Relaxed structures from a DFT study of a Si dangling bond (backed by two Si and one O) near the interface of HfO2/SiO2 on Si(001)

They can include metastable forms and reference structures, such as a clean host or a free molecule. Learned potentials proposed many of the starting structures, and made any amorphous part.

A reaction's end (H4Hf33O130Si122, charge +1, net moment 1 μB), relaxed in r2SCAN:
289
Lattice="10.8885 0 0 0 10.8885 0 1.0762 -0.3654 37.9438" pbc="T T T"
O 2.854 2.736 0.143
O 8.316 8.12 0.197
Si 9.463 9.272 0.244
Si 4.035 3.859 0.268
Si 1.59 1.739 0.4
Si 2.005 7.052 0.353
Si 4.103 9.394 0.399
Si 7.514 1.804 0.545
Si 7.2 6.974 0.478
Si 9.184 3.586 0.585
Si 0.243 8.15 1.524
Si 2.825 0.057 1.597
Si 5.677 2.784 1.635
Si 8.486 0.026 1.694
Si 3.03 5.47 1.701
Si 5.632 8.2 1.725
Si 0.099 2.771 1.839
Si 8.307 5.388 1.783
Si 4.272 1.382 2.959
Si 9.785 6.799 2.981
Si 1.529 9.534 2.981
Si 7.034 9.579 3.026
Si 6.926 4.106 3.144
Si 1.56 4.167 3.051
Si 4.341 6.81 3.111
Si 9.781 1.3 3.177
Si 8.402 8.172 4.349
Si 5.629 0.031 4.368
Si 2.927 2.747 4.355
Si 8.346 2.708 4.427
Si 0.213 5.494 4.427
Si 2.91 8.194 4.371
Si 5.642 5.472 4.517
Si 0.254 10.841 4.476
Si 4.283 9.546 5.749
Si 1.602 1.383 5.766
Si 6.98 1.365 5.772
Si 4.248 4.086 5.787
Si 9.729 4.095 5.761
Si 7.055 6.842 5.786
Si 1.567 6.851 5.771
Si 9.731 9.503 5.78
Si 2.947 0.031 7.135
Si 8.36 -0.003 7.107
Si 0.207 2.73 7.12
Si 5.632 2.733 7.125
Si 2.908 5.475 7.124
Si 8.385 5.453 7.146
Si 5.661 8.193 7.125
Si 11.089 8.165 7.15
Si 4.308 1.382 8.509
Si 9.715 1.361 8.474
Si 1.554 4.118 8.48
Si 6.993 4.086 8.488
Si 4.296 6.809 8.483
Si 9.735 6.809 8.521
Si 1.565 9.549 8.475
Si 7.025 9.546 8.498
Si 11.055 -0.021 9.835
Si 8.338 2.708 9.845
Si 2.944 2.785 9.824
Si 2.952 8.207 9.82
Si 5.686 0.029 9.856
Si 5.647 5.442 9.865
Si 11.088 5.446 9.871
Si 8.362 8.169 9.873
Si 1.57 1.383 11.082
Si 9.669 4.092 11.194
Si 6.992 6.807 11.232
Si 1.564 6.871 11.166
Si 4.354 9.535 11.189
Si 7.009 1.363 11.282
Si 4.294 4.101 11.268
Si 9.696 9.529 11.266
Si 2.959 0.066 12.41
Si 11.02 2.625 12.432
Si 2.968 5.6 12.54
Si 8.338 5.447 12.603
Si 5.676 8.176 12.627
Si 11.106 8.174 12.589
Si 8.308 -0.052 12.68
Si 5.666 2.738 12.668
Si 1.368 4.246 13.552
Si 1.675 9.592 13.766
Si 4.38 1.188 13.928
Si 9.749 1.293 13.933
Si 9.751 6.805 13.963
H 2.536 3.331 14.089
Si 6.996 4.11 14.054
Si 4.252 6.92 14.054
Si 7.027 9.442 14.153
Si 0.529 0.158 15.159
Si 2.825 2.277 15.232
Si 8.675 2.908 15.205
Si 10.891 5.162 15.167
Si 3.279 8.752 15.249
Si 5.838 5.761 15.331
Si 5.147 10.312 15.285
O 1.497 1.445 15.544
Si 8.248 7.829 15.478
O 9.806 4.026 15.662
O 7.057 6.755 15.774
O 3.053 3.314 16.422
O 8.153 2.136 16.54
O 11.225 10.269 16.585
H 5.407 -0.079 16.666
O 5.074 5.431 16.729
O 2.488 8.639 16.706
O 8.915 8.105 16.953
Si 1.294 9.365 17.566
O 6.463 3.572 17.832
O 10.074 5.92 17.918
Si 7.835 2.726 18.023
Si 2.579 3.391 17.994
O 1.061 3.99 18.056
Si 5.309 4.666 18.132
Si 9.794 7.503 18.196
O 11.223 8.257 18.235
O 9.208 3.497 18.468
O 2.67 1.893 18.555
O 3.82 4.22 18.642
Si 10.49 4.509 18.642
O 1.987 10.267 18.707
O 7.396 1.554 19.011
O 5.957 5.575 19.293
Si 2.077 0.766 19.552
O 9.009 7.707 19.619
O 0.576 1.288 19.897
O 6.66 10.088 19.984
O 10.708 4.775 20.2
Si 7.526 0.559 20.272
O 9.131 0.287 20.393
Si 6.395 5.202 20.817
O 2.954 0.6 20.883
Si 10.381 1.048 21.054
O 7.838 4.539 21.067
Si 9.207 7.998 21.217
Hf 5.998 8.823 21.334
O 5.288 4.169 21.434
O 6.394 6.68 21.502
O 10.386 8.961 21.54
O 7.099 1.206 21.675
O 3.258 5.767 21.657
Hf 9.72 4.48 21.839
O 4.143 8.242 21.848
O 10.029 2.438 21.885
O 7.873 8.59 22.042
O 9.329 6.594 22.076
O 1.55 7.703 22.142
O 2.862 3.151 22.169
Si 3.894 4.379 22.198
O 11.011 0.286 22.337
Si 3.017 7.198 22.36
O 5.379 10.302 22.588
Hf 3.163 1.047 22.812
O 11.299 4.825 23.137
Hf 0.689 9.24 23.113
Hf 7.589 6.661 23.336
O 2.577 9.965 23.281
Hf 6.582 0.86 23.563
O 4.913 1.982 23.598
O 1.586 1.821 23.722
O 3.841 4.621 23.85
O 6.476 5.033 23.81
O 8.865 4.877 23.937
Hf 10.433 1.547 23.966
O 8.411 1.999 24.009
O 3.353 7.229 24.034
O 5.882 7.643 24.02
Hf 4.431 9.212 24.136
Hf 1.848 3.838 24.174
O 11.464 7.838 24.649
Hf 10.432 6.043 24.735
O 10.636 10.609 24.733
O 8.736 7.467 24.787
O 6.216 10.158 24.904
O 3.713 0.351 25.046
Hf 7.503 3.624 25.01
Hf 5.043 5.944 24.979
O 11.002 3.087 25.255
O 1.384 5.492 25.46
O 6.587 1.685 25.559
Hf 4.547 2.216 25.737
O 2.718 3.018 25.894
O 5.589 4.029 25.916
Hf 2.155 7.328 26.007
O 3.715 8.785 26.03
O 6.701 6.285 26.313
O 3.761 6.038 26.5
O 8.6 9.78 26.523
O 9.792 6.004 26.606
Hf 6.814 -0.24 26.773
O 1.453 0.786 26.843
Hf 8.298 7.599 26.786
Hf 10.518 10.43 26.79
O 7.997 3.77 26.901
O 1.277 9.128 26.863
Hf 3.014 10.484 26.906
O 9.921 1.464 27.027
Hf 0.935 2.724 27.159
O 4.691 0.888 27.349
O 6.498 8.815 27.559
Hf 6.508 4.925 27.886
O 9.971 7.953 28.018
O 1.942 6.911 28.064
O 7.267 1.139 28.198
O 10.388 3.923 28.2
O 2.242 3.796 28.314
Hf 8.874 2.504 28.377
O 4.907 3.663 28.429
Hf 3.374 5.479 28.486
O 8.021 6.183 28.541
Hf 9.953 5.863 28.751
O 5.222 6.389 28.842
O 2.767 9.73 28.861
O 10.617 10.343 28.87
Hf 0.832 8.521 28.974
Hf 5.597 1.887 29.205
O 0.922 1.875 29.341
O 7.296 3.482 29.399
Hf 5.763 8.329 29.39
O 5.406 10.487 29.653
O 3.726 1.514 29.894
O 11.068 6.945 30.11
Hf 2.352 2.976 30.198
O 9.276 1.892 30.27
O 2.906 5.118 30.373
O 7.377 8.205 30.37
Hf 3.603 10.369 30.516
Hf 10.896 0.499 30.582
O 9.533 4.677 30.736
O 4.398 8.476 30.885
O 0.919 9.371 30.881
O 5.847 2.511 31.234
Hf 7.925 3.255 31.391
O 1.939 0.869 31.6
O 1.051 3.7 31.648
Si 7.706 8.411 31.938
Si 10.573 4.515 31.953
O 3.498 3.388 32.067
O 7.067 4.936 32.073
Hf 11.16 7.877 32.133
O 9.168 7.851 32.202
O 9.876 0.099 32.271
O 2.39 7.221 32.254
O 7.456 9.96 32.305
Si 4.826 2.606 32.508
Hf 2.511 5.194 32.453
O 7.804 1.716 32.625
O 11.231 5.825 32.619
O 3.204 9.846 32.693
O 6.495 7.598 32.757
Si 8.402 0.254 32.914
O 4.254 1.124 32.883
O 4.717 5.951 32.94
Si 2.74 0.483 32.987
Hf 4.051 7.961 32.954
O 9.754 3.602 33.058
Si 6.367 5.945 33.089
O 5.435 3.322 33.843
O 11.192 8.725 33.927
O 1.918 0.784 34.31
O 2.427 5.204 34.417
O 8.256 0.071 34.539
O 7.176 5.84 34.505
Si 9.974 3.446 34.717
O 3.407 7.624 34.813
O 11.498 2.89 35.066
O 9.249 7.472 35.242
O 3.479 2.544 35.331
O 8.78 2.519 35.253
O 9.631 4.919 35.278
Si 1.946 1.964 35.432
Si 5.105 2.801 35.367
Si 2.432 6.459 35.431
Si 10.747 8.142 35.354
Si 7.804 1.248 35.546
O 6.19 1.575 35.52
Si 8.477 6.064 35.463
O 11.815 6.987 35.734
O 5.432 3.809 36.613
O 10.796 9.229 36.597
O 1.852 1.276 36.902
O 2.864 5.889 36.898
O 8.15 0.786 37.05
O 7.858 5.996 36.968
H 5.832 9.604 37.136
H 10.754 3.653 37.207
O 4.096 7.894 37.873

A reaction's end (H4Hf33O130Si122, charge +1, net moment 1 μB), relaxed in r2SCAN:
289
Lattice="10.8885 0 0 0 10.8885 0 1.0762 -0.3654 37.9438" pbc="T T T"
O 2.86 2.733 0.142
O 8.326 8.113 0.194
Si 9.469 9.269 0.242
Si 4.041 3.857 0.268
Si 1.596 1.736 0.399
Si 2.012 7.047 0.352
Si 4.111 9.389 0.395
Si 7.52 1.799 0.543
Si 7.206 6.971 0.476
Si 9.19 3.58 0.583
Si 0.251 8.146 1.518
Si 2.832 0.052 1.591
Si 5.683 2.78 1.631
Si 8.492 0.022 1.693
Si 3.036 5.465 1.701
Si 5.639 8.196 1.723
Si 0.106 2.766 1.838
Si 8.314 5.383 1.777
Si 4.278 1.377 2.952
Si 9.793 6.794 2.973
Si 1.536 9.529 2.975
Si 7.041 9.575 3.025
Si 6.932 4.101 3.138
Si 1.568 4.16 3.051
Si 4.348 6.806 3.109
Si 9.788 1.295 3.177
Si 8.413 8.165 4.343
Si 5.633 0.027 4.363
Si 2.935 2.737 4.353
Si 8.351 2.704 4.423
Si 0.218 5.49 4.421
Si 2.916 8.189 4.366
Si 5.65 5.465 4.513
Si 0.262 10.834 4.471
Si 4.289 9.542 5.742
Si 1.613 1.37 5.764
Si 6.981 1.363 5.766
Si 4.255 4.079 5.781
Si 9.736 4.089 5.755
Si 1.57 6.847 5.764
Si 7.069 6.833 5.778
Si 9.739 9.497 5.775
Si 2.955 0.018 7.141
Si 8.363 -0.006 7.094
Si 0.217 2.723 7.107
Si 5.636 2.729 7.125
Si 8.395 5.444 7.145
Si 2.911 5.468 7.112
Si 0.207 8.161 7.148
Si 5.673 8.188 7.106
Si 4.313 1.379 8.512
Si 9.719 1.359 8.454
Si 1.562 4.107 8.469
Si 6.999 4.08 8.488
Si 4.309 6.805 8.456
Si 9.746 6.803 8.518
Si 1.571 9.534 8.485
Si 7.028 9.543 8.483
Si 11.054 -0.012 9.82
Si 8.349 2.697 9.837
Si 2.947 2.781 9.825
Si 5.639 5.442 9.85
Si 2.978 8.182 9.814
Si 5.697 0.02 9.852
Si 11.101 5.436 9.862
Si 8.364 8.169 9.857
Si 1.553 1.39 11.079
Si 9.69 4.076 11.182
Si 1.635 6.8 11.159
Si 6.973 6.826 11.21
Si 4.351 9.542 11.185
Si 9.699 9.527 11.243
Si 7.029 1.345 11.278
Si 4.308 4.098 11.265
Si 2.959 0.085 12.394
Si 11.054 2.669 12.454
Si 8.283 5.419 12.548
Si 11.192 8.194 12.484
Si 5.665 2.712 12.638
Si 2.969 5.515 12.612
Si 5.656 8.176 12.63
Si 8.342 -0.047 12.698
Si 1.544 4.047 13.746
Si 9.932 6.644 13.694
Si 1.673 9.608 13.753
Si 4.26 1.318 13.923
Si 9.782 1.317 13.933
Si 6.981 4.085 14.035
Si 4.246 6.924 14.063
Si 6.912 9.548 14.149
H 9.243 7.735 14.661
Si 2.63 2.51 15.087
Si 10.923 5.129 15.126
Si 0.55 0.184 15.17
Si 8.676 2.916 15.196
Si 5.84 5.748 15.307
Si 3.255 8.768 15.251
Si 5.032 10.435 15.273
O 1.569 1.381 15.618
O 9.779 4.063 15.649
O 7.135 6.705 15.695
Si 8.015 8.039 15.664
O 3.07 3.33 16.414
O 8.147 2.149 16.531
O 11.169 10.241 16.557
H 5.356 -0.023 16.663
O 5.127 5.471 16.739
O 2.453 8.646 16.702
O 8.816 8.156 17.058
Si 1.26 9.383 17.556
O 6.455 3.567 17.847
O 10.04 5.945 17.934
Si 7.834 2.73 18.019
Si 2.582 3.412 17.962
O 1.053 4.02 18.032
Si 5.312 4.676 18.136
O 11.185 8.282 18.242
Si 9.768 7.515 18.252
O 9.204 3.509 18.457
O 2.663 1.937 18.582
O 3.814 4.256 18.627
Si 10.485 4.523 18.633
O 1.954 10.302 18.681
O 7.415 1.542 19
O 5.967 5.583 19.297
Si 2.061 0.792 19.543
O 8.988 7.711 19.669
O 11.446 1.307 19.895
O 6.666 10.083 19.989
O 10.701 4.781 20.195
Si 7.524 0.56 20.274
O 9.126 0.284 20.417
Si 6.397 5.207 20.823
O 2.931 0.597 20.877
Si 10.379 1.056 21.061
O 7.84 4.544 21.075
Si 9.197 8.007 21.262
Hf 5.996 8.822 21.342
O 5.286 4.176 21.434
O 6.4 6.683 21.512
O 10.378 8.972 21.563
O 7.082 1.216 21.668
O 3.249 5.769 21.659
Hf 9.723 4.485 21.84
O 4.143 8.239 21.849
O 10.024 2.444 21.895
O 9.33 6.599 22.108
O 1.547 7.711 22.144
O 7.864 8.598 22.08
O 2.86 3.151 22.164
Si 3.889 4.381 22.195
O 11.022 0.296 22.339
Si 3.013 7.2 22.363
O 5.374 10.302 22.589
Hf 3.158 1.048 22.801
O 11.298 4.828 23.139
Hf 0.693 9.247 23.124
O 2.581 9.967 23.284
Hf 7.581 6.657 23.355
Hf 6.578 0.86 23.56
O 4.907 1.978 23.596
O 1.589 1.823 23.728
O 3.838 4.619 23.849
O 6.47 5.026 23.815
O 8.862 4.873 23.947
Hf 10.433 1.55 23.971
O 8.408 1.992 24.011
O 3.348 7.23 24.037
O 5.875 7.639 24.031
Hf 4.428 9.214 24.143
Hf 1.847 3.839 24.177
Hf 10.429 6.044 24.738
O 11.462 7.84 24.654
O 10.638 10.611 24.734
O 8.734 7.468 24.797
O 6.216 10.157 24.902
Hf 7.501 3.619 25.014
Hf 5.037 5.939 24.983
O 3.713 0.347 25.054
O 11.001 3.088 25.257
O 1.381 5.492 25.462
O 6.582 1.683 25.557
Hf 4.542 2.213 25.735
O 2.716 3.021 25.898
O 5.585 4.025 25.922
Hf 2.152 7.328 26.011
O 3.713 8.783 26.036
O 6.7 6.281 26.314
O 3.757 6.036 26.503
O 8.6 9.78 26.526
O 9.794 6.004 26.61
Hf 6.814 -0.24 26.771
O 1.452 0.786 26.846
Hf 8.297 7.598 26.793
Hf 10.517 10.43 26.792
O 7.995 3.767 26.903
O 1.276 9.128 26.867
Hf 3.013 10.484 26.91
O 9.921 1.464 27.026
Hf 0.935 2.725 27.161
O 4.688 0.892 27.353
O 6.497 8.816 27.559
Hf 6.507 4.924 27.889
O 9.969 7.953 28.024
O 1.941 6.911 28.067
O 7.265 1.139 28.196
O 10.387 3.921 28.203
O 2.24 3.797 28.317
Hf 8.873 2.502 28.377
O 4.904 3.667 28.439
Hf 3.374 5.479 28.49
O 8.02 6.181 28.544
Hf 9.952 5.861 28.754
O 5.221 6.39 28.843
O 2.765 9.729 28.865
O 10.616 10.343 28.871
Hf 0.83 8.52 28.977
Hf 5.596 1.887 29.205
O 0.922 1.874 29.343
O 7.296 3.479 29.4
Hf 5.763 8.33 29.39
O 5.405 10.486 29.653
O 3.726 1.512 29.896
O 11.068 6.943 30.113
Hf 2.353 2.975 30.2
O 9.275 1.89 30.271
O 2.905 5.118 30.377
O 7.377 8.204 30.369
Hf 3.603 10.368 30.518
Hf 10.896 0.497 30.584
O 9.533 4.674 30.738
O 4.399 8.475 30.887
O 0.917 9.369 30.883
O 5.848 2.508 31.235
Hf 7.925 3.252 31.392
O 1.94 0.866 31.602
O 1.051 3.697 31.649
Si 7.706 8.41 31.938
Si 10.573 4.512 31.955
O 3.499 3.387 32.068
O 7.068 4.934 32.073
Hf 11.16 7.874 32.134
O 9.168 7.85 32.203
O 9.877 0.098 32.273
O 2.391 7.219 32.255
O 7.456 9.959 32.305
Si 4.827 2.603 32.509
Hf 2.511 5.192 32.455
O 7.805 1.715 32.628
O 11.231 5.822 32.621
O 3.205 9.843 32.694
O 6.496 7.596 32.757
Si 8.403 0.252 32.914
O 4.255 1.122 32.884
O 4.718 5.949 32.942
Si 2.741 0.48 32.989
Hf 4.051 7.959 32.955
O 9.755 3.599 33.06
Si 6.368 5.943 33.089
O 5.437 3.319 33.843
O 11.195 8.722 33.927
O 1.919 0.781 34.312
O 2.427 5.201 34.418
O 8.257 0.068 34.539
O 7.178 5.838 34.504
Si 9.976 3.443 34.719
O 3.408 7.621 34.815
O 11.5 2.887 35.067
O 9.252 7.469 35.242
O 3.481 2.542 35.331
O 8.782 2.515 35.255
O 9.632 4.916 35.279
Si 1.949 1.961 35.433
Si 5.108 2.799 35.367
Si 2.434 6.456 35.432
Si 10.75 8.139 35.354
Si 7.806 1.245 35.547
O 6.193 1.573 35.523
Si 8.479 6.062 35.462
O 11.817 6.985 35.737
O 5.435 3.808 36.612
O 10.799 9.228 36.596
O 1.856 1.274 36.903
O 2.867 5.885 36.898
O 8.155 0.78 37.05
O 7.859 5.995 36.967
H 5.841 9.597 37.132
H 10.763 3.647 37.206
O 4.106 7.887 37.87

A reaction's end (H4Hf33O130Si122, charge +1, net moment 1 μB), relaxed in r2SCAN:
289
Lattice="10.8885 0 0 0 10.8885 0 1.0762 -0.3654 37.9438" pbc="T T T"
O 2.865 2.743 0.144
O 8.332 8.122 0.195
Si 9.473 9.28 0.238
Si 4.045 3.868 0.264
Si 1.601 1.746 0.4
Si 2.017 7.059 0.351
Si 4.117 9.4 0.394
Si 7.526 1.812 0.542
Si 7.212 6.98 0.475
Si 9.197 3.593 0.581
Si 0.257 8.161 1.518
Si 2.84 0.065 1.591
Si 5.69 2.795 1.63
Si 8.501 0.035 1.692
Si 3.044 5.478 1.7
Si 5.646 8.21 1.722
Si 0.113 2.78 1.837
Si 8.322 5.396 1.778
Si 4.286 1.393 2.953
Si 9.799 6.809 2.973
Si 1.543 9.545 2.975
Si 7.048 9.589 3.023
Si 6.939 4.116 3.139
Si 1.575 4.175 3.05
Si 4.355 6.82 3.108
Si 9.795 1.31 3.175
Si 8.419 8.182 4.345
Si 5.644 0.044 4.362
Si 8.36 2.72 4.422
Si 2.944 2.754 4.354
Si 0.227 5.507 4.419
Si 2.925 8.206 4.365
Si 0.272 -0.037 4.471
Si 5.658 5.483 4.513
Si 4.298 9.56 5.742
Si 1.622 1.388 5.766
Si 6.992 1.379 5.766
Si 4.264 4.097 5.784
Si 9.745 4.107 5.753
Si 1.581 6.864 5.761
Si 7.073 6.852 5.781
Si 9.749 9.515 5.773
Si 2.967 0.038 7.141
Si 8.378 0.012 7.093
Si 0.23 2.747 7.109
Si 5.647 2.746 7.126
Si 2.921 5.491 7.113
Si 8.4 5.46 7.143
Si 0.219 8.178 7.144
Si 5.679 8.21 7.114
Si 4.324 1.398 8.515
Si 9.729 1.384 8.452
Si 1.576 4.132 8.472
Si 7.009 4.097 8.491
Si 4.314 6.825 8.466
Si 9.754 6.82 8.509
Si 1.585 9.549 8.481
Si 7.041 9.567 8.485
Si 11.083 0.019 9.809
Si 8.359 2.716 9.842
Si 2.965 2.808 9.828
Si 2.985 8.209 9.831
Si 8.371 8.176 9.849
Si 5.712 0.045 9.856
Si 11.095 5.45 9.86
Si 5.649 5.459 9.853
Si 1.574 1.419 11.082
Si 9.704 4.083 11.19
Si 1.636 6.792 11.168
Si 6.98 6.842 11.211
Si 4.379 9.558 11.194
Si 9.679 9.582 11.216
Si 7.036 1.377 11.289
Si 4.322 4.12 11.279
Si 3.033 0.157 12.383
Si 0.445 8.396 12.363
Si 11.067 2.678 12.467
Si 8.306 5.434 12.531
Si 2.97 5.526 12.628
Si 5.686 8.195 12.642
Si 8.332 -0.034 12.698
Si 5.695 2.758 12.671
H 10.586 7.696 13.651
Si 1.545 4.06 13.758
Si 1.762 9.699 13.756
Si 9.783 1.315 13.929
Si 4.315 1.342 13.964
Si 7.014 4.142 14.078
Si 9.536 6.6 14.131
Si 4.253 6.933 14.053
Si 7.01 9.492 14.165
Si 2.642 2.523 15.101
Si 0.558 0.201 15.177
Si 8.693 2.9 15.222
Si 10.944 5.098 15.207
Si 3.313 8.785 15.246
Si 5.121 10.422 15.271
Si 5.8 5.778 15.364
O 1.566 1.405 15.62
Si 8.153 7.869 15.558
O 9.858 3.959 15.721
O 6.938 6.837 15.874
O 3.061 3.332 16.437
O 8.121 2.128 16.535
O 11.2 10.23 16.547
H 5.409 -0.037 16.668
O 5.033 5.39 16.738
O 2.488 8.655 16.68
O 8.887 8.127 16.995
Si 1.282 9.359 17.546
O 6.434 3.547 17.851
O 10.039 5.911 17.925
Si 7.812 2.709 18.026
Si 2.565 3.38 17.984
O 1.036 3.977 18.052
Si 5.276 4.639 18.149
Si 9.788 7.495 18.213
O 11.225 8.235 18.213
O 9.181 3.484 18.472
O 2.652 1.892 18.573
Si 10.469 4.494 18.639
O 3.792 4.21 18.675
O 1.959 10.264 18.691
O 7.39 1.522 19.003
O 5.942 5.561 19.294
Si 2.055 0.758 19.547
O 9.012 7.704 19.636
O 11.439 1.271 19.894
O 6.648 10.068 19.989
O 10.688 4.763 20.198
Si 7.51 0.541 20.274
O 9.113 0.266 20.413
Si 6.382 5.19 20.818
O 2.924 0.577 20.883
Si 10.367 1.034 21.059
O 7.825 4.529 21.073
Si 9.197 7.989 21.234
Hf 5.985 8.806 21.339
O 5.277 4.157 21.438
O 6.383 6.667 21.505
O 10.373 8.956 21.558
O 7.075 1.199 21.67
O 3.242 5.755 21.661
Hf 9.709 4.468 21.839
O 10.015 2.425 21.889
O 4.13 8.229 21.852
O 9.321 6.583 22.087
O 7.86 8.576 22.053
O 2.849 3.138 22.169
Si 3.881 4.366 22.197
O 1.536 7.692 22.15
O 11.006 0.278 22.342
Si 3.003 7.186 22.365
O 5.367 10.288 22.589
Hf 3.149 1.034 22.805
O 11.287 4.812 23.139
Hf 0.681 9.232 23.123
Hf 7.577 6.646 23.34
O 2.569 9.953 23.288
Hf 6.569 0.849 23.56
O 4.899 1.968 23.596
O 1.578 1.81 23.728
O 6.463 5.018 23.814
O 3.83 4.606 23.851
O 8.853 4.864 23.942
Hf 10.423 1.538 23.968
O 8.399 1.985 24.01
O 3.341 7.216 24.039
O 5.87 7.629 24.022
Hf 4.42 9.2 24.139
Hf 1.837 3.826 24.175
Hf 10.422 6.032 24.735
O 11.452 7.828 24.657
O 10.628 10.601 24.737
O 8.725 7.456 24.788
O 6.207 10.147 24.904
Hf 7.493 3.611 25.012
Hf 5.031 5.931 24.98
O 3.704 0.339 25.051
O 10.992 3.076 25.257
O 1.373 5.481 25.461
O 6.574 1.674 25.557
Hf 4.535 2.206 25.733
O 2.707 3.01 25.898
O 5.578 4.017 25.922
Hf 2.145 7.317 26.01
O 3.705 8.773 26.035
O 6.691 6.276 26.315
O 3.751 6.027 26.503
O 8.591 9.772 26.524
O 9.784 5.995 26.607
Hf 6.806 -0.247 26.771
O 1.444 0.777 26.849
Hf 8.289 7.59 26.786
Hf 10.509 10.421 26.793
O 7.987 3.761 26.902
O 1.269 9.12 26.866
Hf 3.006 10.476 26.907
O 9.913 1.455 27.029
Hf 0.928 2.716 27.16
O 4.68 0.885 27.352
O 6.489 8.809 27.56
Hf 6.5 4.918 27.887
O 9.964 7.946 28.018
O 1.932 6.901 28.067
O 7.257 1.132 28.197
O 10.38 3.915 28.202
O 2.233 3.79 28.319
Hf 8.866 2.497 28.376
O 4.897 3.661 28.44
Hf 3.368 5.472 28.489
O 8.013 6.175 28.543
Hf 9.946 5.856 28.75
O 5.215 6.385 28.845
O 2.76 9.72 28.863
O 10.609 10.335 28.874
Hf 0.825 8.514 28.975
Hf 5.588 1.881 29.204
O 0.916 1.868 29.346
O 7.289 3.475 29.4
Hf 5.758 8.324 29.39
O 5.398 10.48 29.654
O 3.72 1.507 29.899
O 11.059 6.94 30.112
Hf 2.347 2.97 30.201
O 9.268 1.885 30.271
O 2.899 5.114 30.378
O 7.373 8.204 30.371
Hf 3.595 10.362 30.517
Hf 10.89 0.492 30.584
O 9.528 4.669 30.738
O 4.394 8.47 30.887
O 0.916 9.365 30.882
O 5.844 2.504 31.235
Hf 7.919 3.249 31.39
O 1.935 0.863 31.605
O 1.047 3.693 31.652
Si 7.702 8.409 31.939
Si 10.569 4.509 31.955
O 3.494 3.384 32.07
O 7.065 4.931 32.075
Hf 11.156 7.87 32.131
O 9.164 7.849 32.205
O 9.873 0.095 32.275
O 2.387 7.215 32.256
O 7.451 9.957 32.31
Si 4.823 2.6 32.509
Hf 2.507 5.189 32.455
O 7.801 1.714 32.631
O 11.227 5.819 32.621
O 3.202 9.841 32.696
O 6.492 7.594 32.758
Si 8.399 0.251 32.917
O 4.252 1.12 32.889
O 4.716 5.946 32.945
Si 2.738 0.478 32.99
Hf 4.049 7.956 32.953
O 9.753 3.598 33.063
Si 6.366 5.941 33.09
O 5.436 3.318 33.842
O 11.196 8.721 33.925
O 1.919 0.781 34.316
O 2.423 5.203 34.421
O 8.254 0.07 34.543
O 7.178 5.839 34.506
Si 9.974 3.445 34.719
O 3.405 7.625 34.815
O 11.498 2.888 35.071
O 9.251 7.473 35.243
O 3.48 2.546 35.334
O 8.78 2.519 35.259
O 9.632 4.918 35.281
Si 1.948 1.964 35.434
Si 5.107 2.802 35.366
Si 2.432 6.46 35.432
Si 10.75 8.143 35.352
Si 7.804 1.248 35.549
O 6.191 1.576 35.528
Si 8.479 6.065 35.462
O 11.816 6.989 35.742
O 5.436 3.816 36.609
O 10.8 9.235 36.591
O 1.858 1.279 36.906
O 2.869 5.894 36.9
O 7.862 6.002 36.969
O 8.155 0.787 37.054
H 5.848 9.607 37.131
H 10.77 3.661 37.205
O 4.113 7.897 37.87
